Sc2FeAl4Sn2 (I4/mmm, tetragonal)
functional: SevenNet-l3i5 (machine-learned potential)
ΔH_f: -0.5 eV atom⁻¹

VTaGe (I4/mmm)
functional: MS2
remark: doubtful: it includes the strain energy of another functional's geometry
ΔH_f: -0.2 eV atom⁻¹

Pt4Ag3 (R3, rhombohedral)
functional: r²SCAN-L
remark: doubtful: it includes the strain energy of another functional's geometry
ΔH_f: 0.0 eV atom⁻¹

La2OsRhSi4 (Amm2)
functional: r²SCAN
ΔH_f: -0.9 eV atom⁻¹

WRe2S4Se2 (P-6m2, hexagonal)
functional: rev-vdW-DF2
ΔH_f: -0.4 eV atom⁻¹

NbAuIn (P63/mmc)
functional: MS1
ΔH_f: -0.1 eV atom⁻¹

BeHgSi2As4 (I-4, tetragonal)
functional: SCAN
remark: doubtful: it includes the strain energy of another functional's geometry
ΔH_f: -0.1 eV atom⁻¹

C8H18N2Te4 (C2/m, monoclinic)
functional: HSE06+D3(BJ)
remark: doubtful: it includes the strain energy of another functional's geometry
ΔH_f: 0.0 eV atom⁻¹